First-principles data

We ran r2SCAN on interstitial O in amorphous In-Ga oxide (In:Ga = 1:1) (charge -1, with O bonded to Ga at 1.84 Å, Ga at 1.94 Å) (remark: a learned potential made the glass) and found that its Bader charge of that O is -0.94 e.